{"formula": "Cr3Al2Ge4", "sg": "C2", "case": "(20-1) surface", "xc": "DFT (r2SCAN)", "work function [eV]": 4.4}
{"formula": "N1 Ti3", "sg": "R-3c, no. 167", "case": "(10-10) surface plane", "xc": "DFT (r2SCAN)", "work function [eV]": 3.2}
{"formula": "Fe2 Pd1", "sg": "Fd-3m, no. 227", "case": "(211) surface plane", "xc": "DFT (r2SCAN)", "work function [eV]": 4.3}
{"formula": "C3 Ti2 V1", "sg": "Immm, no. 71", "case": "(103) surface plane", "xc": "DFT (r2SCAN)", "work function [eV]": 4.1}
{"formula": "hexagonal BaZrSe3", "sg": "P63/mmc", "case": "(10-10) surface", "xc": "r2SCAN+rVV10", "work function [eV]": 4.5}
{"formula": "Mn2Co7Ge3", "sg": "I4/mmm", "case": "(116) surface", "xc": "DFT (r2SCAN)", "work function [eV]": 4.6}
{"formula": "Al2 Hf1 Si1", "sg": "I4/mmm, no. 139", "case": "(112) surface plane", "xc": "DFT (r2SCAN)", "work function [eV]": 4.3}
{"formula": "Co1 Ni4", "sg": "I4/m, no. 87", "case": "(121) surface plane", "xc": "DFT (r2SCAN)", "work function [eV]": 4.9}
{"formula": "GdFeNi2Cu2", "sg": "Cmmm", "case": "(221) surface", "xc": "DFT (r2SCAN)", "work function [eV]": 3.9}
{"formula": "Al12 Ca1 La6 Na1 O20 Si12 Th8", "sg": "R-3m, no. 166", "case": "(0001) surface plane", "xc": "DFT (r2SCAN)", "work function [eV]": 2.0}
{"formula": "B1 In2 La6", "sg": "Fm-3m, no. 225", "case": "(331) surface plane", "xc": "DFT (r2SCAN)", "work function [eV]": 2.8}
{"formula": "Hf3 Nd1 S6", "sg": "I41/amd, no. 141", "case": "(001) surface plane", "xc": "DFT (r2SCAN)", "work function [eV]": 4.1}